Simulation summary

wurtzite CoO (P63mc) | r2SCAN+U | electrons per atom (filled shells, Co 3d) 7.2 | band centre from the valence band top (filled shells, Co 3d) -2.99 eV | electrons per atom (filled shells, O 2p) 5.3 | band centre from the valence band top (filled shells, O 2p) -3.99 eV
hexagonal Hf$_{2}$SnB (No. 194) | r²SCAN | electrons per atom (filled shells, B 2p) 2.7 | band centre from the Fermi level (filled shells, B 2p) -1.96 eV
rhombohedral Rb$_{2}$Nb(IO$_{3}$)$_{6}$ (No. 148) | r²SCAN | electrons per atom (filled shells, O 2p) 4.8 | band centre from the valence band top (filled shells, O 2p) -5.07 eV
monoclinic Li$_{7}$Ni$_{5}$O$_{12}$ (No. 5) | r2SCAN+U | electrons per atom (filled shells, Ni 3d) 8.0 | band centre from the valence band top (filled shells, Ni 3d) -3.90 eV | electrons per atom (filled shells, O 2p) 5.1 | band centre from the valence band top (filled shells, O 2p) -3.37 eV
tetragonal Lu$_{2}$Pd$_{2}$In (No. 127) | r²SCAN | electrons per atom (filled shells, Lu 5d) 2.0 | band centre from the Fermi level (filled shells, Lu 5d) -2.65 eV | electrons per atom (filled shells, Lu 4f) 14 | band centre from the Fermi level (filled shells, Lu 4f) -5.08 eV | electrons per atom (filled shells, Pd 4d) 9.3 | band centre from the Fermi level (filled shells, Pd 4d) -3.52 eV
monoclinic NbSBr$_{3}$ (No. 15) | r2SCAN+rVV10 | electrons per atom (filled shells, Nb 4d) 3.8 | electrons per atom (filled shells, S 3p) 4.0 | band centre from the valence band top (filled shells, S 3p) -4.28 eV | electrons per atom (filled shells, Br 4p) 5.3 | band centre from the valence band top (filled shells, Br 4p) -2.88 eV
monoclinic CsMgSbS$_{3}$ (No. 11) | r2SCAN+rVV10 | electrons per atom (filled shells, Cs 5p) 6.0 | band centre from the valence band top (filled shells, Cs 5p) -7.91 eV | electrons per atom (filled shells, Sb 5s) 1.9 | band centre from the valence band top (filled shells, Sb 5s) -7.69 eV | electrons per atom (filled shells, Sb 5p) 2.3 | electrons per atom (filled shells, S 3p) 5.0
tetragonal Hf$_{2}$MnIr (No. 123) | r²SCAN | electrons per atom (filled shells, Hf 5d) 3.0 | band centre from the Fermi level (filled shells, Hf 5d) -2.74 eV | electrons per atom (filled shells, Mn 3d) 6.0 | band centre from the Fermi level (filled shells, Mn 3d) -1.11 eV | electrons per atom (filled shells, Ir 5d) 7.9 | band centre from the Fermi level (filled shells, Ir 5d) -3.71 eV
cubic Cs$_{4}$LiMn$_{3}$Br$_{12}$ (No. 229) | r2SCAN+U+rVV10 | electrons per atom (filled shells, Cs 5p) 6.0 | band centre from the Fermi level (filled shells, Cs 5p) -6.89 eV | electrons per atom (filled shells, Mn 3d) 5.2 | band centre from the Fermi level (filled shells, Mn 3d) -3.83 eV | electrons per atom (filled shells, Br 4p) 5.6 | band centre from the Fermi level (filled shells, Br 4p) -1.84 eV
orthorhombic SrInSn$_{3}$ (No. 62) | r²SCAN | electrons per atom (filled shells, In 5s) 1.3 | band centre from the Fermi level (filled shells, In 5s) -5.14 eV | electrons per atom (filled shells, In 5p) 1.9 | band centre from the Fermi level (filled shells, In 5p) -3.65 eV | electrons per atom (filled shells, Sn 5s) 1.6 | band centre from the Fermi level (filled shells, Sn 5s) -7.08 eV
hexagonal Ba$_{5}$Mn$_{3}$O$_{12}$Cl (No. 176) | r2SCAN+U | electrons per atom (filled shells, O 2p) 5.0 | band centre from the valence band top (filled shells, O 2p) -2.87 eV
MnCuGa (P63/mmc) | r²SCAN | electrons per atom (filled shells, Mn 3d) 5.6 | band centre from the Fermi level (filled shells, Mn 3d) -3.17 eV | electrons per atom (filled shells, Cu 3d) 9.7 | band centre from the Fermi level (filled shells, Cu 3d) -3.70 eV | electrons per atom (filled shells, Ga 4s) 1.3 | band centre from the Fermi level (filled shells, Ga 4s) -7.22 eV
NaZn2GaSe4 (I-42m) | r2SCAN+rVV10 | electrons per atom (filled shells, Zn 3d) 10 | band centre from the valence band top (filled shells, Zn 3d) -6.26 eV | electrons per atom (filled shells, Ga 4s) 1.0 | band centre from the valence band top (filled shells, Ga 4s) -7.21 eV | electrons per atom (filled shells, Ga 4p) 1.7 | electrons per atom (filled shells, Se 4p) 4.9
K6TaAs4 (P63mc) | r2SCAN+rVV10 | electrons per atom (filled shells, K 3p) 6.0 | band centre from the Fermi level (filled shells, K 3p) -14.37 eV | electrons per atom (filled shells, Ta 5d) 3.8 | electrons per atom (filled shells, As 4s) 1.7 | band centre from the Fermi level (filled shells, As 4s) -9.41 eV | electrons per atom (filled shells, As 4p) 4.3
tetragonal Cu$_{2}$RuGa (No. 123) | r²SCAN | electrons per atom (filled shells, Cu 3d) 9.7 | band centre from the Fermi level (filled shells, Cu 3d) -3.02 eV | electrons per atom (filled shells, Ru 4d) 7.6 | band centre from the Fermi level (filled shells, Ru 4d) -2.50 eV | electrons per atom (filled shells, Ga 4s) 1.2 | band centre from the Fermi level (filled shells, Ga 4s) -7.45 eV
monoclinic SrAl$_{2}$O$_{4}$ (No. 5) | r²SCAN | electrons per atom (filled shells, Al 3p) 0.7 | band centre from the valence band top (filled shells, Al 3p) -2.70 eV | electrons per atom (filled shells, O 2p) 5.3 | band centre from the valence band top (filled shells, O 2p) -1.70 eV